Simulation summary

La-substituted SrZrO3 perovskite (2 La replacing Sr, 1 Sr vacancy, 8-f.u. cell), most stable configuration found, stress-free, Pm symmetry by r2SCAN+rVV10 (remark: not checked against measurements) → mean bond length of La 2.588 Å, shortest bond of La 2.434 Å, effective coordination number of La 8.2, largest displacement of La from its ideal site 0.24 Å, mean bond length of Sr 2.659 Å, shortest bond of Sr 2.474 Å